Simulation summary

Crystal & Space group & Case & Theory & Result \\
\hline
C-type lutetium oxide & - & neutral O vacancy, O-rich & r²SCAN & unrelaxed defect formation energy 7.06 eV; ΔM_tot 0.0 Bohr magnetons \\
hexagonal Ba5Ga5Sn & P-6m2 & neutral Ga vacancy, site 3k at 0.81 0.19 0.5, Ga-rich & r²SCAN & unrelaxed defect formation energy 1.65 eV \\